DFT results

We ran GGA-PBEsol on wurtzite boron nitride (uniaxially strained by +2% along [11-20]) and found that its lowest zone-center optical phonon frequency (negative if imaginary) is 465.4 cm^-1 and its average electronic part of the relative permittivity is 4.658. Experiment gives unstrained BN (zincblende, F-43m) an electronic permittivity of 4.46 (300 K).